DFT results

Task: estimate the MACE-MPA-0 (machine-learned potential) result for rhombohedral lanthanum ferrite (R-3c) (+1.2% isotropic strain within the (0001) plane).
Answer: energy relative to the unstrained cell 3.883 meV/atom and mean in-plane stress, positive in tension 4.069 GPa

Task: estimate the GGA-PBEsol result for tetragonal Ta$_2$Si$_3$C$_4$Ge (I-4m2).
Answer: lowest optical phonon at the zone centre (negative if imaginary) 53.44 cm⁻¹

Q: What does GGA-PBEsol give for rhombohedral Pb$_3$GeO$_6$ (R-3)?
A: The elastic constant C13 is 75.83 GPa, the elastic constant C33 is 219.2 GPa, the elastic constant C44 is 51.40 GPa, the Poisson's ratio (Hill average) is 0.316, the longitudinal speed of sound in a polycrystal is 4.364 km/s and the transverse speed of sound in a polycrystal is 2.263 km/s.

Task: estimate the r²SCAN result for TiW5 (P-3m1).
Answer: density 16.95 g/cm³, mean distance to the nearest neighbour 2.731 Å, lattice constant a 4.471 Å, lattice constant c 5.473 Å and mean distance from the Ti site to its 8 nearest neighbours 2.740 Å